Calculated properties

1. InGaZnO₄ with an amorphous structure, interstitial H (charge 0; as H on metal; nearest metals Zn at 1.7 Å, Ga at 2.4 Å, In at 2.7 Å, Zn at 2.8 Å and Ga at 2.9 Å): HSE06 (remark: not checked against measurements; a learned potential made the glass; the structure isn't a minimum in HSE06) energy relative to the mean of the two neighbouring charge states, positive if this form is never stable, counting only the hydride at -1 1.94 eV